First-principles data

bare GaAs(110), surface As atom (bonded to 3 Ga, and to Ga of the adsorbate; 0.2 Å below the adsorbate-free surface's top heavy atom) beside reacted GaMe3 (split into C2H6Ga (on As) and CH3 (on Ga)), coverage 0.74 per nm² by PBEsol ΔSCF on r2SCAN+rVV10 geometries (remark: its lab check passed, but had no case like this; other products may be lower) => As 3d5/2 core-level shift with respect to the substrate line 0.17 eV